Nb₈O(111) surface (space group Fmmm) by DFT-r2SCAN => E_surf 2.38 J/m2
DyLaO₂Cl₂ (space group P4mm) by r2SCAN+rVV10 => mean atomic volume 17.9 Å^3/atom
Li2ZnGeTe4 (space group I-42m) by r2SCAN+rVV10 => mean atomic volume 28.9 Å^3/atom
ScZrCu2As3 (space group P21/m), (102) surface by DFT-r2SCAN => E_surf 0.70 J/m2